compound  symmetry  system  theory  remark  result
Si(111) surface with each topmost Si atom bonded to one Br atom  -  etch step (*Si)3SiBr + H2O(g) → (*Si)2SiBr(OH) + *SiH (H2O breaking the Si-Si back bond), supercell cross-section 1.15 nm²  transition-state theory on rev-vdW-DF2//r²SCAN+rVV10  r2SCAN+rVV10 missed its lab check on barriers; a higher saddle may lie on the way  common logarithm of the rate in s⁻¹ per empty site for crossing the barrier from the gas at 1 Torr and 25 °C -39.8; common logarithm of the rate in s⁻¹ per empty site for crossing the barrier from the gas at 1 Torr and 250 °C -21.9; common logarithm of the rate in s⁻¹ per empty site for crossing the barrier from the gas at 1 Torr and 600 °C -12.3
P in place of one Mo atom 4.0 Å below the stepped Mo(321) surface  -  -  RPBE on rescaled rev-vdW-DF2 geometries  the same calculation in rev-vdW-DF2 missed its lab check on pure metals  energy change on replacing one molybdenum atom with phosphorus drawn from gaseous PH₃ less 3/2 H₂, the removed atom going to solid molybdenum 0.40 eV
gas-phase dissociative ionization e⁻ + SnHEt2 → SnEt2 + H⁺ + 2 e⁻  -  -  PBE0-D3(BJ)//ωB97X-D3(BJ)  not checked against measurements  thermodynamic energy threshold E_thr at 0 K 15.62 eV
decomposition of adsorbed CCN to adsorbed CN and adsorbed atomic carbon on the Ru(0001) surface  -  -  optB88-vdW//rev-vdW-DF2  the same calculation in rev-vdW-DF2 missed its lab check  activation barrier relative to the adsorbed reactant 0.93 eV
amorphous mixed oxide of indium, gallium and zinc in the atomic proportions 2:2:1  -  O atom (bonded to 1 In and 2 Ga at 1.80 to 2.15 Å), undefected host, quenched structure no. 5  HSE06 on r²SCAN geometries  such values missed their lab check; a learned potential made the glass  C_Q(¹⁷O) 5.46 MHz
polar orthorhombic Hf₀.₅Zr₀.₅O₂ (space group 29) with cation-site Gd at 6.25% and compensating O vacancies on 1.56% of the O sublattice  -  uniform cation-plane-crossing switching path through Pbcm (oxygen crosses), (111) film, ε_biax = +2%, one quasirandom Hf₁₅Zr₁₅Gd₂O₆₃ cell  DFT (LDA)  not checked against measurements  polarisation switching barrier 157.2 meV per formula unit; energy of the switched state relative to the initial state, with the dopant sites unchanged -3.1 meV per formula unit; half the switched polarization along c 69.4 μC/cm²
InGaZnO₄  P2/m, monoclinic  O-site N complexed with Ga-site Si, Ga and Zn ordered in rows, charge 0, C1 symmetry, atom: the defect's N, with 1 Si, 1 Ga and 2 Zn as neighbours  DFT-r2SCAN  -  on-site IFC along the stiffest principal axis (rest of the lattice fixed) 33.5 eV/Å²; intermediate principal value of the onsite force-constant tensor Φii (all other atoms clamped) 17.6 eV/Å²; self-force constant along the softest principal axis with the rest of the lattice frozen 10.4 eV/Å²
product complex of the gas-phase reaction HfCp2Cl2 + Si(NH2)3 → HfCp2Cl + SiCl(NH2)3  -  doublet; second reactant: a molecular model of a K centre, which is a threefold Si with an unpaired electron; surface modeled: silicon nitride  PBE0-D3(BJ)//ωB97X-D3(BJ)  not checked against measurements; strong spin-orbit coupling is left out  298 K enthalpy referenced to the isolated reactants -100.8 kJ mol⁻¹
a 6-atom Sb cluster on a free monolayer of MoS2, with one top S in 16 missing  -  lowest flat-lying form  r²SCAN+rVV10  the flat form isn't level  shortest Sb-Sb bond length in the cluster 2.66 Å; shortest adsorbate–S(surface) distance 3.27 Å; overall charge state of the cluster from Bader charge analysis 0.30 e; net Hirshfeld spin moment of the cluster 0.1 Bohr magnetons; adhesion energy from a single-point free-cluster reference at the supported geometry (positive if bound) 1.14 eV
amorphous In-Ga-Zn oxide (In:Ga:Zn = 4:2:3)  -  O atom (bonded to 2 In, 1 Ga and 1 Zn; 3.42 Å from the defect) at an O vacancy (charge 0; the missing O was bonded to 3 In; nearest metals In at 1.6 Å, In at 2.0 Å, In at 2.2 Å, Ga at 3.0 Å and Zn at 3.2 Å)  DFT-r2SCAN  such values missed their lab check; a learned potential made the glass  C_Q(¹⁷O) 2.47 MHz; EFG tensor asymmetry 0.84
gaseous CH3NCH2CH2N(CH3)2  -  -  ωB97M-V//ωB97X-D3(BJ)  not checked against measurements  EA_ad 0.72 eV
As-site-doped GaAs (F-43m) with 6.9×10²⁰ C atoms per cm³ (3.12% of that sublattice)  -  neutral dopants in a periodic supercell, undoped r2SCAN lattice parameters, without SOC  TASK on r²SCAN geometries  not checked against measurements  v_doped/v_undoped (band velocity at the Fermi surface, supercell folding corrected) 0.98; spectral weight of the band crossing EF after unfolding 96 %; C-derived fraction of the band at the Fermi level EF 1.4 %; percentage contribution of the replaced atom to the undoped band at the Fermi level 2.3 %
bare Pt(111) surface  -  tricarbonyl(trimethylenemethane)ruthenium adsorbed on a full inhibitor layer of bis(dimethylamino)dimethylsilane (bound by SiMe2(NMe2)2 → SiC6H17N2* + ½ H2; 1.2 per nm²), less one molecule per cell,, simulation cell cross-section 1.67 nm²  rev-vdW-DF2//r²SCAN+rVV10  not checked against measurements  molecular adsorption energy, E(surface + molecule) − E(surface) − E(molecule) -3.35 eV
gaseous isopropoxodimethylaluminium dimer ([AlMe2(OiPr)]2)  -  Al atom (bonded to 2 O and 2 C; one of 2 alike), isolated molecule  r²SCAN ΔSCF on r²SCAN+rVV10 geometries  its lab check passed, but lacked some of these elements  Al 2p3/2 XPS peak shift in binding energy, referenced to Al with 3 bonded Cl neighbours in AlCl₃ vapour -3.81 eV; initial-state Al 2p3/2 chemical shift referenced to Al bonded to 3 Cl atoms in the free AlCl₃ molecule -3.60 eV; final-state contribution to the Al 2p3/2 core-level shift relative to Al bonded to 3 Cl in gas-phase AlCl₃ -0.21 eV
rutile SnO2  P42/mnm  N on O's site, neutral, 1 unpaired electron, 1e20 defects/cm³, averaged over directions  r²SCAN + T-matrix and Boltzmann transport  this method missed its lab check; leaves out scattering by the defect's spin or reorientation  kL (T = 200 K) 75.9 W m⁻¹ K⁻¹; kL (T = 400 K) 32.3 W m⁻¹ K⁻¹; kL (T = 600 K) 20.4 W m⁻¹ K⁻¹
TaRh₂  Pnma, orthorhombic  r2SCAN cell and atomic positions, with c > a > b  r²SCAN+SOC + Boltzmann transport with a constant mean free path  the same calculation in r2SCAN missed its lab check  weak-field ordinary Hall coefficient at 295 K with the magnetic field along the a axis 2.79 ×10⁻¹⁰ m³/C; weak-field ordinary Hall coefficient at 295 K with the magnetic field along the b axis 9.66 ×10⁻¹⁰ m³/C; RH (ordinary, B → 0, B ∥ c, T = 295 K, negative if electron-like) 10.8 ×10⁻¹⁰ m³/C; directionally averaged low-field Hall coefficient R0 at T = 295 K 7.73 ×10⁻¹⁰ m³/C
gas-phase oxidative addition of SiH₂Cl₂ to RhCl(PF₃)₂ to form RhH(SiHCl₂)Cl(PF₃)₂  -  -  ωB97X-D3(BJ)  -  reaction entropy change ΔS at 298 K and a pressure of 1 bar -171.8 J/(mol K); zero-point energy correction to the reaction enthalpy 2.5 kJ mol⁻¹
electron-induced ion-pair dissociation of gaseous CoF(CO)₃ into CO⁺ and CoF(CO)₂⁻  -  -  B2GP-PLYP-D3(BJ)//ωB97X-D3(BJ)  not checked against measurements; a ground state's spin is unsure; spin-contaminated  thermodynamic energy threshold E_thr at 0 K 13.43 eV
HfZrO4  Cmmm  interstitial Ta  DFT-HSE06  a lower state may be missing; spin-orbit coupling matters here, and is left out; less sure for a partly filled d or f shell; an unsure finite-size correction; a charge may not be stable; the host's gap may be too narrow; this method missed its lab check  charge-state transition level (5+/4+) referenced to the VBM 3.29 eV; charge-state transition level (5+/4+) under the CBM 2.03 eV
TiOsP  P-62m  r2SCAN structure  r²SCAN+SOC  -  a-axis ρ₀λ figure of merit in the constant-mean-free-path approximation 32.3 ×10⁻¹⁶ Ω m²; ρλ along the c axis at constant λ 9.22 ×10⁻¹⁶ Ω m²; ρ0λ from the directionally averaged conductivity in the constant-mean-free-path approximation 17.6 ×10⁻¹⁶ Ω m²
dehydrated a-SiO₂ (strained, exposed Si sites, 1.4 free OH nm⁻²)  -  C atom (bonded to 2 H, C and S) of intact adsorbed HexSH, areal coverage of 0.69 per square nanometer  HSE06 ΔSCF on r²SCAN+rVV10 geometries  its lab check passed, but had no case like this; one small patch, and a learned potential made the glass; the surface is metastable, as it has a lower form  C 1s binding energy (referenced to the vacuum level of the adsorbate-free surface, calibrated to one measured line) 292.21 eV
BO* dissociation to B* and O* on the Al-terminated RuAl(100) surface  -  -  r²SCAN+rVV10//rev-vdW-DF2  not checked against measurements  reaction energy relative to isolated adsorbed species, without coadsorbate interactions 1.86 eV
bare NiAl(110)  -  surface Ni atom (bonded to 6 Al and 4 Ni, and to Cl of the adsorbate; 0.2 Å below the adsorbate-free surface's top heavy atom; one of 2 alike) beside reacted SiCl4 (split into Cl3Si (on Al and Ni) and Cl (on Al and Ni)), coverage 1.08 per nm²  r²SCAN ΔSCF on r²SCAN+rVV10 geometries  its lab check passed, but had no case like this; other products may be lower  EB(Ni 2p3/2) (EF = 0, calibrated to one experimental line) 852.45 eV; nickel 2p3/2 core-electron binding energy shift (ΔCEBE) from the same level in the substrate -0.42 eV; initial-state contribution to the Ni 2p3/2 core-level shift relative to the substrate peak -0.37 eV; final-state contribution to the Ni 2p3/2 core-level shift relative to the substrate peak -0.05 eV
freestanding (100)-oriented HfO₂ thin film 6 cation layers thick, cut from the ferroelectric orthorhombic Pca2_1 phase  -  polar axis c, 1×2 cell, bare, doped with 2 N for O and 1 O vacancy per 51 Å² cell, dopants in the outermost cation layer  r²SCAN+rVV10  not checked against measurements; the doped film is only metastable  mean number of cations bound to N 4; average bond length around nitrogen 2.130 Å; average Bader charge of N -1.66 e; distance between the two closest N atoms 4.86 Å; shortest N–V_O distance 3.92 Å; average change in bond vectors far from the dopants 0.03 Å